First-principles data

We ran HSE06 on Lu7Pd2Te2 in Imm2 (r²SCAN geometry, a < c < b setting) and found that its ⟨vF⟩ is 3.28 ×10⁵ m/s.